Calculated properties

- tetragonal ZnCdHg2S4 [I-42m], interstitial N: the study of a defect in DD-RSH-CAM (in r²SCAN's lattice) DD-RSH-CAM donor ionization energy 0.19 eV